Computed values

Ag at the (11-23)[1-100] symmetric tilt boundary in hexagonal close-packed Ru, 1.21 solute atoms/nm² by PBEsol (remark: the same calculation in r2SCAN missed its lab check) → segregation energy from its most stable site in bulk Ru (negative if bound) (most stable site) -1.20 eV